{"compound": "BaSrInSbO6", "space_group": "F-43m", "method": "G0W0 with spin-orbit coupling", "theoretical band gap [eV]": 3.4}
{"compound": "LaHS", "space_group": "P6_3/mmc", "method": "G0W0 with spin-orbit coupling", "theoretical band gap [eV]": 3.7}